Simulation summary

Q: What does r2SCAN give for ordered PdSi₀.₅Ge₀.₅ [P2₁/c] (2 + 2 superlattice)?
A: The energy of formation is -0.47 eV per atom.

Q: What does PBE give for Co₂NiIrAl₄ [P4/mmm] (1 + 1 superlattice)?
A: The density of states within about 0.4 eV of the Fermi level is 0.480 states/eV per atom and the spin polarisation near the Fermi level is 2.46 %.